We ran r2SCAN on HSE06 geometries on C on N's site next to Ca on Al's site in wurtzite AlN [P63mc] (charge +1, spin 1/2, about Cs symmetry, nucleus: Al with 4 N at 1.85 to 1.91 Å, 1.91 Å from the atom with the most spin, mean of 2 alike) (remark: this charge is never the stable one; the sign means little, as η is near 1) and found that its ²⁷Al CQ is 5.60 MHz.